[HSE12s] monoclinic Ir2La5Zn5 (C2/m, #12), (100) surface, d_slab = 11.5 Å (remark: doubtful: it includes the strain energy of another functional's geometry): surface energy = 0.90 J/m²
[r²SCAN] cubic Ba2CaFeO6 (Fm-3m, #225), (110) surface, d_slab = 5.8 Å (remark: doubtful: it includes the strain energy of another functional's geometry): surface energy = 1.25 J/m²